RbKIn2Te4 (I422) by r2SCAN+rVV10 -> principal component of the electric field gradient at the tellurium site -37.7 ×10²¹ V/m², EFG asymmetry parameter η at the Te site 0.40
Li3Ag2Ge3 (Pn-3m) by r2SCAN meta-GGA -> principal component of the electric field gradient at the silver site 5.03 ×10²¹ V/m², EFG asymmetry parameter η at the Ag site 0.00, principal component of the electric field gradient at the germanium site -9.42 ×10²¹ V/m², EFG asymmetry parameter η at the Ge site 0.00, Ge quadrupolar coupling constant CQ (absolute value) 44.6 MHz, highest NQR transition frequency for Ge 7.44 MHz
Ba3CdIrO6 (R-3c) by r2SCAN meta-GGA -> principal component of the electric field gradient at the oxygen site 7.50 ×10²¹ V/m², EFG asymmetry parameter η at the O site 0.80, O quadrupolar coupling constant CQ (absolute value) 4.64 MHz, highest NQR transition frequency for O 1.27 MHz
Ag3ZnAl3 (R3m) by r2SCAN meta-GGA -> principal component of the electric field gradient at the silver site 2.81 ×10²¹ V/m², EFG asymmetry parameter η at the Ag site 0.41, principal component of the electric field gradient at the zinc site 4.09 ×10²¹ V/m², EFG asymmetry parameter η at the Zn site 0.00, Zn quadrupolar coupling constant CQ (absolute value) 12.1 MHz, highest NQR transition frequency for Zn 3.62 MHz
NaUBr6 (C2) by r2SCAN+U -> principal component of the electric field gradient at the sodium site -0.31 ×10²¹ V/m², EFG asymmetry parameter η at the Na site 0.15, Na quadrupolar coupling constant CQ (absolute value) 0.784 MHz, highest NQR transition frequency for Na 0.393 MHz
ZnGa3Al4 (Pmna) by r2SCAN meta-GGA -> principal component of the electric field gradient at the zinc site 1.37 ×10²¹ V/m², EFG asymmetry parameter η at the Zn site 0.01, Zn quadrupolar coupling constant CQ (absolute value) 4.03 MHz, highest NQR transition frequency for Zn 1.21 MHz
HfRuAl (P-62m) by r2SCAN meta-GGA -> principal component of the electric field gradient at the hafnium site 9.54 ×10²¹ V/m², EFG asymmetry parameter η at the Hf site 0.02, Hf quadrupolar coupling constant CQ (absolute value) 778 MHz, highest NQR transition frequency for Hf 167 MHz, principal component of the electric field gradient at the aluminum site 1.36 ×10²¹ V/m², EFG asymmetry parameter η at the Al site 0.81
MnPtZn2 (Pmmn) by r2SCAN meta-GGA -> principal component of the electric field gradient at the manganese site 3.01 ×10²¹ V/m², EFG asymmetry parameter η at the Mn site 0.60, Mn quadrupolar coupling constant CQ (absolute value) 24.0 MHz, highest NQR transition frequency for Mn 6.78 MHz, principal component of the electric field gradient at the zinc site 1.94 ×10²¹ V/m², EFG asymmetry parameter η at the Zn site 0.99